First-principles data

Compound & System & Theory & Remark & ¹⁷O C_Q [MHz] \\
\hline
glassy InGaZnO$_4$ & O atom (bonded to 1 In, 1 Ga and 2 Zn; 3.53 Å from the defect) at interstitial H (charge +1; as a hydroxyl; nearest metals Ga at 2.5 Å, Zn at 2.6 Å, Zn at 2.7 Å, In at 2.7 Å and Zn at 3.1 Å) & HSE06 on r2SCAN geometries & such values missed their lab check; a learned potential made the glass & 3.52 \\